KMnTe₂ [I4̄m2, tetragonal] | r2SCAN+rVV10 | field gradient Vzz (K): -0.21 ×10²¹ V/m² | field gradient's asymmetry (K): 0.00 | quadrupole coupling size (K): 0.313 MHz | highest NQR line (K): 0.157 MHz | field gradient Vzz (Mn): 0.38 ×10²¹ V/m² | field gradient's asymmetry (Mn): 0.00
Sc6Sn2B [Fm-3m] | r²SCAN | field gradient Vzz (Sc): -7.13 ×10²¹ V/m² | field gradient's asymmetry (Sc): 0.00 | quadrupole coupling size (Sc): 37.9 MHz | highest NQR line (Sc): 8.13 MHz | field gradient Vzz (Sn): 0.00 ×10²¹ V/m² | field gradient Vzz (B): 0.00 ×10²¹ V/m²